Q: What does GGA-PBEsol give for AlGa3S6 [P1]?
A: The B<sub>0</sub> is 34 GPa.

Task: estimate the DFT-LDA result for Ir<sub>2</sub>PdLi<sub>3</sub> [Cmmm] (remark: doubtful: it includes the strain energy of another functional's geometry).
Answer: ΔH<sub>f</sub> 0.05 eV atom⁻¹